Within r2SCAN+rVV10, an NbOI2-type monolayer of NbOI2 at the transition state of uniform polarization reversal (doped by two symmetric gates, carriers at 300 K, atoms held fixed) (remark: not checked against measurements) is found to have an electronic free energy relative to its polar form with 10×10¹³ holes per cm² of 13.01 meV per 8-atom cell, an electronic free energy relative to its polar form with 3×10¹³ holes per cm² of 11.76 meV per 8-atom cell, an electronic free energy relative to its polar form with 1×10¹³ holes per cm² of 11.38 meV per 8-atom cell, an electronic free energy relative to its polar form with no carriers of 11.19 meV per 8-atom cell, an electronic free energy relative to its polar form with 1×10¹³ electrons per cm² of 9.03 meV per 8-atom cell and an electronic free energy relative to its polar form with 3×10¹³ electrons per cm² of 4.81 meV per 8-atom cell.
Within r2SCAN+rVV10, an NbOI2-type monolayer of NbOBr2 at the transition state of uniform polarization reversal (doped by two symmetric gates, carriers at 300 K, atoms held fixed) (remark: not checked against measurements) is found to have an electronic free energy relative to its polar form with 10×10¹³ holes per cm² of 20.01 meV per 8-atom cell, an electronic free energy relative to its polar form with 3×10¹³ holes per cm² of 17.48 meV per 8-atom cell, an electronic free energy relative to its polar form with 1×10¹³ holes per cm² of 16.72 meV per 8-atom cell, an electronic free energy relative to its polar form with no carriers of 16.33 meV per 8-atom cell, an electronic free energy relative to its polar form with 1×10¹³ electrons per cm² of 13.56 meV per 8-atom cell and an electronic free energy relative to its polar form with 3×10¹³ electrons per cm² of 8.09 meV per 8-atom cell.
an NbOI2-type monolayer of NbOCl2 at the transition state of uniform polarization reversal (doped by two symmetric gates, carriers at 300 K, atoms held fixed) was studied in DFT (PBEsol) (remark: not checked against measurements), where its electronic free energy relative to its polar form with 10×10¹³ holes per cm² equals 25.24 meV per 8-atom cell, its electronic free energy relative to its polar form with 3×10¹³ holes per cm² equals 21.43 meV per 8-atom cell, its electronic free energy relative to its polar form with 1×10¹³ holes per cm² equals 20.22 meV per 8-atom cell, its electronic free energy relative to its polar form with no carriers equals 19.6 meV per 8-atom cell, its electronic free energy relative to its polar form with 1×10¹³ electrons per cm² equals 16.39 meV per 8-atom cell and its electronic free energy relative to its polar form with 3×10¹³ electrons per cm² equals 10.03 meV per 8-atom cell.